First-principles data

Crystal, Space group, Case, Theory, Remark, Result
CFO(ads) → CF(ads) + O(ads) on the Ru(0001) surface, -, -, rev-vdW-DF2, this method missed its lab check, activation energy from the adsorbed reactant 1.15 eV
CaZn2, Imma, "r2SCAN structure, axes a < b < c", r2SCAN, -, Sharvin conductance per unit area through the (001) plane 0.498 ×10¹⁵ S/m²; Sharvin conductance per unit area through the (100) plane 0.522 ×10¹⁵ S/m²; Sharvin conductance per unit area through the (010) plane 0.469 ×10¹⁵ S/m²; Sharvin conductance per unit area through the (110) plane 0.503 ×10¹⁵ S/m²; Sharvin conductance per unit area through the (101) plane 0.518 ×10¹⁵ S/m²; Sharvin conductance per unit area through the (011) plane 0.488 ×10¹⁵ S/m²
BaZrO3 perovskite, -, "film with 0% equibiaxial strain in the (001) plane, C2/m symmetry, axes a_pc ≤ b_pc, monodomain, cell fully clamped, 0 K", LDA, not checked against measurements; its symmetry isn't settled, average static dielectric constant 50.2; static dielectric constant perpendicular to the film 45.7; static relative permittivity along the a axis 52.4; static dielectric tensor component ε_bb 52.5; static permittivity ε_c 45.7
gaseous Ti(OH)⁻, -, "triplet, anion of: hydroxotitanium", ωB97X-D3(BJ), -, Ti–O interatomic distance 1.911 angstrom
gas-phase reaction Ca(OEt)2 → Ca(OEt) + OEt, -, -, a collision-limit estimate on CCSD(T)//PBE0-D3(BJ), not checked against measurements, "upper-bound log10 k(p→∞) at 200 °C, with k in s⁻¹ -26.7; upper-bound log10 k(p→∞) at 300 °C, with k in s⁻¹ -18.8; upper-bound log10 k(p→∞) at 400 °C, with k in s⁻¹ -13.3"
amorphous Ga-Zn oxide (Ga:Zn = 5:1), -, "O atom (bonded to 3 Ga; to 2 Ga and 1 Zn without the defect; 3.54 Å from the defect) at interstitial H (charge +1; as a hydroxyl; nearest metals Ga at 2.3 Å, Ga at 2.4 Å, Ga at 2.5 Å, Ga at 2.5 Å and Ga at 3.1 Å)", HSE06 on r²SCAN geometries, such values missed their lab check; a learned potential made the glass, ¹⁷O quadrupolar coupling constant C_Q 4.91 MHz
crystalline germanium (Fd-3m) with 6.8×10²⁰ cm⁻³ of thallium impurities occupying 1.56% of the lattice sites, -, "periodic array of neutral dopants, at the undoped r2SCAN lattice, conduction band edge taken at L", r2SCAN, not checked against measurements, Δ(E_V − E_F) due to SOC for the undoped host with rigid bands at the same hole concentration p 0.091 eV
the gas-phase dissociative electron attachment e⁻ + InHFCl → InHF + Cl⁻, -, -, CCSD(T)//ωB97X-D3(BJ), not checked against measurements, 0 K thermochemical threshold energy 0.38 eV